First-principles data

## amorphous SiO₂ surface bearing 4.1 OH per square nanometre, etch step (*O)2SiF2 + HF(g) → (*O)SiF3 + *OH (HF breaking the Si-O back bond; once the site has reacted with 1 HF), one Si at the site coordinated before the step to F at 1.57 and 1.57 Å and O at 1.61 and 1.61 Å, 1.45 nm² simulation cell
ωB97M-V//r²SCAN+rVV10 results
remark: r2SCAN+rVV10 missed its lab check on barriers; one patch of a glass that a learned potential made; one site of one small amorphous model; the surface is metastable, as it has a lower form
intrinsic activation energy (relative to the adsorbed reactant): 1.51 eV
ΔE_TS (relative to the separated reactants): 0.85 eV
barrier height for the reverse reaction: 1.38 eV

## H-Si(111) surface with each top Si atom singly terminated, etch step (*Si)GeHCl2 + H2O(g) → *SiH + GeHCl2(OH)(g) (H2O breaking the last Ge-Si back bond), computational cell spanning 1.15 nm² in the surface plane
r²SCAN+rVV10 results
newly formed Si–H bond distance in the product state: 1.50 angstrom

## NH₃ adsorbed on a bare amorphous InGaZnO₄ slab, non-dissociative adsorption, θ = 0.86 nm⁻²
RPBE-D3//r²SCAN+rVV10 results
remark: not checked against measurements; one small patch, and a learned potential made the glass
E_ad (negative values indicate attraction to the surface): -1.49 eV

## surface reaction [Al(N(CH₃)₂)F]_ad → [Al(N(CH₃)₂)]_ad + F_ad on γ-TiAl(110) terminated by Al
optB88-vdW//rev-vdW-DF2 results
remark: this method puts whole depositions too far uphill
reaction energy with each species adsorbed separately: 0.81 eV

## clean m-HfO₂(1̄11), surface Hf atom (bonded to 6 O, and to F of the adsorbate; 1.0 Å below the adsorbate-free surface's top heavy atom; one of 2 alike) beside the adsorbed product of the step MoF6 → MoF5* + F*, θ = 0.76 nm⁻²
HSE06 ΔSCF on r²SCAN+rVV10 geometries results
remark: its lab check passed, but had no case like this; the product may have lower forms; less sure for a transition metal in a compound
binding energy offset of the hafnium 4f7/2 photoemission peak from the substrate's own peak: 0.49 eV

## polar orthorhombic (Pca21) HfO2 with Ti on 6.25% of the cation sites, (111) film at -1% biaxial strain, one quasi-random Hf30Ti2O64 cell, uniform polarization reversal with the polar and spacer layers swapping roles
r²SCAN+rVV10 results
remark: this method missed its lab check; real films switch at far lower fields
theoretical intrinsic coercivity from the steepest slope of the polarization-reversal path, forward: 12.2 MV/cm
intrinsic coercive field for backward switching, from the steepest slope of the energy path: 12.3 MV/cm

## bare Ru(0001), tetrakis(tert-butoxo)hafnium adsorbed on a full inhibitor layer of aniline (bound by aniline → C6H6N* + ½ H2; 1.9 per nm²), less one molecule per cell,, 1.57 nm² cell, gas at 10 Pa
transition-state theory on rev-vdW-DF2//r²SCAN+rVV10 results
remark: not checked against measurements; with estimated vibrations
log10 of the equilibrium fractional coverage of the molecular (non-dissociated) precursor state at 250 °C, ignoring its reactions: -6.9

## flat, adsorbate-free fcc Cu(211) surface, p(1×1) cell
r²SCAN + Boltzmann transport results
remark: this method missed its lab check
diffuse scattering fraction 1 - p (0 for specular scattering): 0.386
resistivity size-effect coefficient per surface, Δρ × t, thick-film limit, average over current directions: 4.62 μΩ cm nm
excess resistivity × film thickness per surface, thick-film limit, for current flow along [011̄]: 3.70 μΩ cm nm
excess resistivity × film thickness per surface, thick-film limit, for current flow along [11̄1̄]: 5.54 μΩ cm nm
unrelaxed 1 − p, with p the Fuchs specularity parameter (0 for specular reflection): 0.402
thickness-normalized surface resistivity contribution, Δρ·t per surface, thick film, hypothetical perfectly diffuse surface: 11.98 μΩ cm nm